DFT results

Formula & Space group & System & Theory & Remark & Result \\
\hline
titanium carbide Ti$_8$C$_5$ & R$\bar{3}$m, no. 166 & substitutional tantalum on the titanium site (3-fold site), on 1 of 16 sublattice sites & DFT-r2SCAN & - & D(E) averaged from about 0.4 eV below to about 0.4 eV above E$_F$ 0.435 states/eV per atom \\
mercury molybdenum oxide Hg$_2$Mo$_2$O$_7$ & P$\bar{1}$, no. 2 & substitutional silver on the mercury site (site 2 of 2), on 1 of 8 sublattice sites & DFT-PBEsol & - & theoretical maximum gap around the Fermi energy 0.930 eV; theoretical energy gap between occupied and unoccupied states 0.033 eV \\
intermetallic Y$_2$PdGa$_7$ & P$\bar{4}$m2, no. 115 & substitutional cadmium on the gallium site (site 2 of 5), on 1 of 28 sublattice sites & r²SCAN+rVV10+SOC & doubtful: it includes the strain energy of another functional's geometry & substitution energy E$_{sub}$ 0.05 eV \\
Tl3SeF & P21/m & - & DFT-r2SCAN & - & directional harmonic mean hole mass ⟨1/m$_h$*⟩⁻¹ 0.554 mₑ \\
ZrSn3S5Te3 & P3m1 & I substituting for S (site 1 of 5), 1 in 15 & HSE06+D3(BJ) & - & substitution energy E$_{sub}$ 0.07 eV \\
yttrium zirconium tantalum nitride Y$_3$Zr$_3$TaN$_8$ & R$\bar{3}$m, no. 166 & neutral vacant zirconium site, 30 atoms per supercell, pure elements as reference & DFT-PBEsol & - & E$_{form}$ 7.44 eV \\
CsRbK2Cl4 & P2/m & neutral Rb vacancy, 32-atom cell, from the pure elements & r²SCAN+rVV10 & doubtful: it includes the strain energy of another functional's geometry & E$_{form}$ 5.77 eV \\
MoSi2-type Ti2Pd & I4/mmm & - & HLE17 & - & D(E) averaged from about 0.4 eV below to about 0.4 eV above E$_F$ 0.974 states/eV per atom \\
RbCuO2 & P21/m & - & evGW0@PBEsol & - & theoretical VBM–CBM gap 3.74 eV \\
intermetallic YAuAgAl & F$\bar{4}$3m, no. 216 & neutral gold-on-aluminum antisite defect, supercell of 32 atoms & DFT-PBEsol & - & D(E) averaged from about 0.4 eV below to about 0.4 eV above E$_F$ 0.414 states/eV per atom \\
Sc$_2$GeTe$_4$ & I$\bar{4}$m2, no. 119 & (100)-oriented surface, film thickness 5.8 Å & DFT-r2SCAN & - & theoretical lowest direct band-gap energy E$_{dir}$ 1.388 eV \\
In$_2$Ga$_2$AsSb$_3$ & Amm2, no. 38 & neutral indium-on-arsenic antisite defect, 32 atoms per supercell, pure elements as reference & SevenNet-l3i5 (machine-learned potential) & - & E$_{form}$ 0.95 eV \\
Rb2GeClBr3 & Immm & (100) surface, 5.2 Å film & DFT-PBEsol & - & E$_{surf}$ 0.12 J/m^2 \\
mercury phosphide HgP$_2$ & P4$_3$2$_1$2, no. 96 & - & DFT-HSE06 & - & theoretical VBM–CBM gap 1.83 eV \\
Ca$_2$SiGeO$_6$ & Fm$\bar{3}$m, no. 225 & - & RPA@r²SCAN & - & ΔH$_f$ -2.79 eV per atom \\
intermetallic WIrCo$_2$ & Cmcm, no. 63 & (001)-oriented surface, film thickness 8.3 Å & DFT-PBEsol & - & D(E) averaged from about 0.2 eV below to about 0.2 eV above E$_F$ 0.927 states/eV per atom; electron spin polarization in an energy window around E$_F$ -20.45 %; maximum site-projected spin moment 0.647 μB \\
intermetallic Sc$_3$Pd$_2$In$_3$ & P$\bar{6}$2m, no. 189 & (10$\bar{1}$0)-oriented surface, film thickness 6.4 Å & DFT-PBEsol & - & work function φ 3.71 eV \\
Mn$_6$ZnGeN$_2$ & P4/mmm, no. 123 & substitutional cobalt on the zinc site, on 1 of 4 sublattice sites & PBEsol+DMFT & - & largest persistent d-electron local moment in the paramagnet 3.180 μB; instantaneous d-shell moment (maximum over sites) 3.429 μB \\
sodium nitride NaN$_3$ & R$\bar{3}$m, no. 166 & substitutional carbon on the nitrogen site (4-fold site), on 1 of 39 sublattice sites & SevenNet-0 (machine-learned potential) & - & substitution energy E$_{sub}$ 2.42 eV \\
intermetallic Ca$_4$ZnAl & P4/mmm, no. 123 & (110)-oriented surface, film thickness 10.4 Å & WC & doubtful: it includes the strain energy of another functional's geometry & E$_{surf}$ 0.67 J/m^2 \\
B$_4$P$_3$As & P3m1, no. 156 & (11$\bar{2}$0)-oriented surface, film thickness 4.8 Å & DFT-HSE06 & - & theoretical lowest direct band-gap energy E$_{dir}$ 1.190 eV \\
Al$_{3}$CeIn$_{5}$Pd$_{2}$ & Cm & - & rVV10 & - & D(E) averaged from about 0.4 eV below to about 0.4 eV above E$_F$ 0.660 states/eV per atom; electron spin polarization in an energy window around E$_F$ 45.67 %; maximum site-projected spin moment 0.913 μB \\
PuTe2 & P4/nmm & (101) surface, 7.8 Å film & DFT-r2SCAN & - & net magnetic moment μ 1.67 μB/atom \\
intermetallic RhCuAl$_2$ & Fm$\bar{3}$m, no. 225 & - & r²SCAN+SOC & - & D(E) averaged from about 0.4 eV below to about 0.4 eV above E$_F$ 0.356 states/eV per atom \\